DFT results

Within GGA-PBE, a neutral Si vacancy in SnSiC2 [P63mc] (32-atom cell) (remark: doubtful: the cell, or its vacuum, may be too small for this result) is found to have an avg. 1NN radial relaxation around the defect (+ outward, − inward) of 0.237 angstrom and a displacement d_max of the most displaced host atom of 1.034 angstrom.
Within GGA-PBE, neutral P_As in InGa3P3As [P3m1, #156] (32-site supercell) is found to have an avg. 1NN radial relaxation around the defect (+ outward, − inward) of -0.059 angstrom and a displacement d_max of the most displaced host atom of 0.070 angstrom.
Neutral v_O (6-fold site) in Sr2ScVO6 [I4/m, #87] (30-site supercell) was studied in GGA-PBEsol, where its avg. 1NN radial relaxation around the defect (+ outward, − inward) equals 0.196 angstrom and its displacement d_max of the most displaced host atom equals 0.471 angstrom.
Neutral V_As (site 4 of 4) in ordered GaAs0.8Sb0.2 [Cm, #8] (30-site supercell) was studied in r²SCAN, where its avg. 1NN radial relaxation around the defect (+ outward, − inward) equals -0.234 angstrom and its displacement d_max of the most displaced host atom equals 0.923 angstrom.